crystal  space group  system  theory  frequency of the lowest Γ-point optical mode (negative values denote imaginary frequencies) [1/cm]
marcasite-type P2Ru  -  ε_biax = +3% in the (100) plane  DFT (PBEsol)  189.6
Y6ScInN8  C2/m  -  PET-MAD-S 1.6 (machine-learned potential)  91.37